At the r2SCAN molecular dynamics level, a primary Sb recoil in Sb$_2$Te$_3$ (diantimony tritelluride) (tetradymite, CN = 6 (Te), 140-atom cell, T = 0 K, r2SCAN+rVV10 cell parameters, knock-on direction ≈3° off [000$\bar{1}$] and 49° off the line to a bonded neighbour, straight path missing the Sb atom 4.0 Å ahead by 2.3 Å) (remark: not checked against measurements; from the kinematics of one head-on collision with a free atom) shows a threshold Xe ion energy for any lasting displacement damage of 5.52 eV and a knock-on threshold E$_{th}$ (incident electron energy, any stable defect) of 246 keV.

At the r2SCAN molecular dynamics level, a primary Ga recoil in InGaAs$_2$ (indium gallium arsenide) (ZB with CuAu ordering, 4 As nearest neighbours, 144-atom cell, 0 K, PKA direction [-0.41 -1 -0.02], 41° off the nearest-neighbour bond, straight-line miss distance 1.3 Å at the As atom 4.7 Å ahead) (remark: not checked against measurements; the atoms were still rearranging at a trajectory's end; from the kinematics of one head-on collision with a free atom) shows a threshold Xe ion energy for any lasting displacement damage of 26.2 eV and a knock-on threshold E$_{th}$ (incident electron energy, any stable defect) of 504 keV.